## Pb2Ge2TeSe3 [Cm]
LDA results
remark: doubtful
energy of mixing from Ge4TeSe3 and Pb4TeSe3 in the R3m structure: 21.81 meV/atom